Task: estimate the r2SCAN on r2SCAN+rVV10 geometries result for a surface Zn atom (bonded to 3 O, and to N of the adsorbate; 1.2 Å below the adsorbate-free surface's top heavy atom; one of 2 alike) beside intact adsorbed SiMe2(NMe2)2 on hydroxylated wurtzite ZnO(0001), with 5.6 bridging OH per nm² (coverage 0.92 per nm²) (remark: the slab has an unscreened polarization field; a bond of the surface opens).
Answer: Bader charge of Zn (ground state) 1.25 e, Bader charge of Zn (with the core hole, counting its charge) 1.82 e and range of the initial-state Zn 2p3/2 shifts over the like atoms (highest less lowest) 0.24 eV